Calculated properties

Co2Ni in P-3m1, (0001)-oriented surface / r²SCAN (remark: on (0001), next to Ni) / r²SCAN co-adsorption energy of adjacent H2S fragments: -1.61 eV
NiSi2 in Fm-3m, (111)-oriented surface / r²SCAN (remark: on (111), next to Si) / r²SCAN co-adsorption energy of adjacent H2S fragments: -1.13 eV
W2NiP4 in R-3m, (0001)-oriented surface / r²SCAN (remark: on (0001), next to P) / r²SCAN co-adsorption energy of adjacent H2S fragments: -1.75 eV
Mn7Pd9 in I4/mmm, (111)-oriented surface / r²SCAN (remark: on (111), S next to Mn, H to Mn and Pd) / r²SCAN co-adsorption energy of adjacent H2S fragments: -1.62 eV